| Crystal | Space group | System | Method | Remark | Result |
|---|---|---|---|---|---|
| formation of Al(CH3CH(CH2)CH3)3Cl* and ScCl2* from Al(CH3CH(CH2)CH3)3* and ScCl3* on the Al/Sc termination of Al3Sc(111) | - | - | r2SCAN+rVV10//rev-vdW-DF2 | this method puts whole depositions too far uphill | surface reaction energy ΔE, each adsorbate in its own cell 1.12 eV |
| amorphous InGaZnO_x (In/Ga/Zn molar ratio 1/4/1) | - | O atom (neighbours Zn at 1.84 Å (which has 4 O), Ga at 1.92 Å (5 O), Ga at 1.93 Å (5 O); 2.4 Å from the defect) at interstitial H (charge -1; as H on metal; nearest metals Ga at 1.6 Å, Ga at 2.5 Å, In at 2.7 Å, Ga at 2.9 Å and Ga at 3.4 Å) | DFT (r2SCAN) | not checked against measurements; a learned potential made the glass; usually not the lowest form at this charge; without the cell's charged background, about 0.2 eV higher per unit of positive charge; with the core hole its sign may differ | O 1s binding energy shift without final-state effects, relative to the O average in the defect-free film -0.68 eV; initial-state ΔBE(O 1s) vs. the same atom without the defect -0.88 eV |
| Pca2_1 HfO2(001) ferroelectric capacitor with IrAl(110) top and bottom electrodes in short circuit | - | 8 cation layers, mismatch taken up by straining the CsCl-type IrAl, abrupt interfaces, no domain walls, P = 0 taken at cubic fluorite | RPBE on r2SCAN+rVV10 geometries | the same calculation in r2SCAN+rVV10 missed its lab check; sensitive to the k-mesh; includes any change in the interface's bonding | change in the interfacial barrier EC − EF on ferroelectric switching (P away from minus toward the electrode) -0.01 eV |
| amorphous InGaZnO_x (In/Ga/Zn molar ratio 1/1/4) | - | O atom (neighbours Zn at 1.87 Å (which has 3 O), Zn at 2.02 Å (5 O), Zn at 2.06 Å (4 O), Zn at 2.14 Å (5 O)), quenched, defect-free, sample ID 1, 1 eV broadening applied, energy calibrant: measured ZnO peak | LAK with a full core hole on r2SCAN geometries | such values missed their lab check; a learned potential made the glass | X-ray absorption onset E_onset at the O K edge (0.25 Mb criterion) 531.53 eV; centroid energy of the O K-edge absorption spectrum between 528 and 548 eV 538.49 eV; O K-edge XAS peak position (1st of 4 peaks) 533.5 eV; photon energy of O K-edge absorption peak 2 of 4 536.2 eV; energy position of peak 3 of 4 in the O K-edge absorption spectrum 538.6 eV; O K-edge XANES peak energy (peak 4 of 4) 544.8 eV |
| wurtzite ZnO with Ge on 4.17% of the cation sites and compensating vacancies on 4.17% of the cation sites | - | stress-free, one quasi-random Zn44Ge2O48 cell, single domain | r2SCAN+rVV10 | - | clamped-ion piezoelectric coefficient e33 -0.64 C/m²; e33^int 1.96 C/m²; clamped-ion elastic stiffness C33 309 GPa |
| m-HfO2 (011) slab in vacuum (P21/c, 8 cation layers) | - | H2O uptake: 5 per 37 Å² per face | r2SCAN+rVV10 | not checked against measurements | energy with respect to the bulk monoclinic (P21/c) phase and isolated H2O at 0 K -237.1 meV per cation |
| rutile MgF2 | P42/mnm | As on F's site | r2SCAN with HSE06 band edges | an unsure finite-size correction | ZPL energy for electron capture by the +2 charge state 4.81 eV; Franck-Condon shift dFC for capture of an electron by a center of charge +2 2.77 eV; avg. phonon energy (e⁻ capture at q = +2) 49 meV; lower-bound Huang-Rhys factor for capture of an electron by the defect with charge +2 57.0; classical nonradiative multiphonon (NMP) barrier for electron capture in charge state +2 0.38 eV; full width at half maximum of the emission band at 300 K for electron capture at charge +2 1.01 eV |
| clean Si0.25Ge0.75(001)-2×1 | - | reaction GeH4(g) → GeH3* + H* (dissociative adsorption) at the two atoms of one dimer (bare Si and bare Si), 2.51 nm² cell | transition-state theory on r2SCAN+rVV10 | this method missed its lab check on barriers; one random arrangement of the alloy | common logarithm of the barrier-crossing frequency per free site, in s⁻¹, from the gas at 1 Torr and 300 °C 2.8; common logarithm of the barrier-crossing frequency per free site, in s⁻¹, from the gas at 1 Torr and 400 °C 2.8; common logarithm of the barrier-crossing frequency per free site, in s⁻¹, from the gas at 1 Torr and 500 °C 2.8; log10 of the rate coefficient in s⁻¹ for crossing the barrier out of the adsorbed state at 300 °C 9.5; log10 of the rate coefficient in s⁻¹ for crossing the barrier out of the adsorbed state at 400 °C 9.9; log10 of the rate coefficient in s⁻¹ for crossing the barrier out of the adsorbed state at 500 °C 10.1 |